Compound; Symmetry; System; Method; Theoretical bandgap [eV]
VTa₃O₁₀; Pm; uniaxial strain ε = -1% along [100]; GLLB-SC; 2.80
Cr₂LiNaF₈; Immm; +1.6% (100) biaxial strain; DFT-PBEsol; 1.42